Within r2SCAN, ScCoGe (P-62m) is found to have a volumetric mass density of 6.26 g/cc, an E_compound − E_competing phases of 21 meV per atom and a density of states at the Fermi energy of 0.29 per eV per atom.

ordered CuSe0.2S0.8 (C2/m, monoclinic) was studied in r²SCAN+rVV10, where its volumetric mass density equals 5.10 g/cc, its E_compound − E_competing phases equals 6 meV per atom, its E_coh per atom equals 3.83 eV atom⁻¹ and its density of states at the Fermi energy equals 0.41 per eV per atom.

In2S3 (R3m) was studied in r²SCAN+rVV10, where its magnetization M equals 0.0 μB/atom.

LaCr3As3 (Pnma, orthorhombic) was studied in r²SCAN+rVV10, where its average volume per atom equals 21 Å^3/atom.

Within r2SCAN, MnFe6Ni (P-6m2) is found to have a magnetization M of 1.6 μB/atom.

Co2RhZn2 (I4/mmm, tetragonal) was studied in optB86b-vdW, where its volumetric mass density equals 9.46 g/cc, its E_compound − E_competing phases equals 91 meV per atom and its density of states at the Fermi energy equals 0.65 per eV per atom.

MgAlGeN3 (P2_1, monoclinic) (compare: mixture) was studied in BEEF-vdW against the same mixture relaxed again, where its E(compound) − E(competing-phase mixture) in BEEF-vdW equals 5 meV per atom.

Within r2SCAN, V2CS2 (P-3m1, trigonal) is found to have a bulk modulus of 57 GPa.

Within PBEsol+DMFT at 600 K with a fixed double counting, paramagnetic, Y5FeRh4H30 (R-3m) (double counting: fixed, bands: pbesol, kelvin: 600) is found to have a DMFT bandgap E_g in the PM phase of 0.0 eV, a correlation-induced mass enhancement calculated with DMFT of 3.20, a γ_DMFT per f.u. of 76.2 mJ/(mol K²), a largest dynamically screened local magnetic moment along a single axis in the paramagnetic phase (DMFT) of 1.10 Bohr magnetons and a maximum DMFT instantaneous local moment √⟨m_z²⟩ of 1.66 Bohr magnetons.

ScTcO4 (I4_1md, tetragonal) was studied in r2SCAN, where its volumetric mass density equals 5.01 g/cc, its E_compound − E_competing phases equals 26 meV per atom and its E_coh per atom equals 6.10 eV atom⁻¹.

Within r²SCAN+U, CuCr2O4 (Pnma) is found to have a volumetric mass density of 5.48 g/cc. Experimentally, CuCr2O4 (phase not stated) has a density of 5.4 g/cm³ (tetragonal crystals).

Within r2SCAN, Mg3FeInN4 (P63mc) is found to have an average volume per atom of 13 Å^3/atom.